Calculated properties

We ran PET-MAD-S 1.6 (machine-learned potential) on the (110) surface of VMo (space group Pm-3m) (10.7 Å slab) and found that its γ_surf is 2.86 J/m².